Calculated properties

Mg5Zn6Al in Immm by DFT (r2SCAN) -> free-carrier plasma energy without interband screening 8.03 eV, lowest principal unscreened plasma frequency 7.91 eV, lowest plasmon energy 12.24 eV, localized surface plasmon resonance quality factor −ε1/ε2 at 633 nm 1.7, opaque-surface solar absorptance α_sol 13 %, light transmittance τv of a 10 nm layer 16 %
TaY2B6 in P6/mmm by DFT (r2SCAN) -> free-carrier plasma energy without interband screening 4.63 eV, lowest principal unscreened plasma frequency 4.47 eV, lowest plasmon energy 19.77 eV, opaque-surface solar absorptance α_sol 52 %, light transmittance τv of a 10 nm layer 27 %, spectral width of the hyperbolic regime 0.00 eV